Computed values

| Compound | Case | Functional | Remark | Result |
|---|---|---|---|---|
| amorphous SiO2 with 4.1 OH per nm² | MoO2Cl2 adsorbed on a full inhibitor layer of phenol (bound by phenol + OH* → C6H5O* + H2O; 4.1 per nm²), less one molecule per cell,, 1.45 nm² cell, gas at 10 Pa | transition-state theory on r2SCAN+rVV10 | not checked against measurements; one patch of a glass that a learned potential made; the slab has a lower form; with estimated vibrations | log10 of the equilibrium fractional coverage by the intact molecule at 400 °C, ignoring reactions -9.0 |
| bare copper(100) | MoCl5 adsorbed, 1.01 nm² periodic slab, gas held at 10 Pa | transition-state theory on r2SCAN+rVV10 | - | log10 of the equilibrium fractional coverage by the intact molecule at 250 °C, ignoring reactions 0.0 |
| amorphous HfO₂ with 6.7 OH/nm² | HfI4 adsorbed on a full inhibitor layer of (dimethylamino)trimethylsilane (bound by SiMe3(NMe2) + H* → SiC3H9* + C2H7N; 2.5 per nm²), 1.19 nm² periodic slab, gas held at 10 Pa | transition-state theory on r2SCAN+rVV10 | not checked against measurements; one patch of a glass that a learned potential made; with estimated vibrations | log10 of the equilibrium fractional coverage by the intact molecule at 250 °C, ignoring reactions -5.2 |
| tungsten (110) surface with an ordered (2×1) oxygen adlayer in three-fold hollows at half-monolayer coverage | MoCl5 adsorbed on a full inhibitor layer of (dimethylamino)trimethylsilane (bound by SiMe3(NMe2) → SiC3H9* + C2H6N*; 1.2 per nm²), less one molecule per cell,, 1.70 nm² periodic slab, gas held at 10 Pa | transition-state theory on optB88-vdW//r2SCAN+rVV10 | not checked against measurements; with estimated vibrations | log10 of the equilibrium fractional coverage by the intact molecule at 400 °C, ignoring reactions 0.0 |
| clean TiN(100) | dicarbonyl(cyclopentadienyl)(ethyl)ruthenium adsorbed on a full inhibitor layer of butanethiol (bound by BuSH → C4H9S* + ½ H2; 5.6 per nm²), 1.78 nm² periodic slab, gas held at 10 Pa | transition-state theory on r2SCAN+rVV10 | not checked against measurements; its electronic state is in doubt; the reference layer relaxed to a lower form; with estimated vibrations | log10 of the equilibrium fractional coverage by the intact molecule at 250 °C, ignoring reactions -11.2 |
| 1 ML H(fcc)/Ru(0001) | MoOCl4 adsorbed, 1.01 nm² periodic slab, gas held at 10 Pa | transition-state theory on r2SCAN+rVV10 | not checked against measurements; another reaction may be faster; crowded by its periodic images; the adsorbed molecule is an ion | log10 of the equilibrium fractional coverage by the intact molecule at 250 °C, ignoring reactions -3.4 |
| hydroxylated monoclinic ZrO2(-111), with 4.5 bridging OH per nm², carrying the product of O-H* + Mo(NtBu)2(NMe2)2 → O-Mo(NtBu)2(NMe2)* + HNMe2 | H2 adsorbed, 1.33 nm² periodic slab, gas held at 10 Pa | transition-state theory on rev-vdW-DF2//r2SCAN+rVV10 | not checked against measurements | log10 of the equilibrium fractional coverage by the intact molecule at 250 °C, ignoring reactions -7.8 |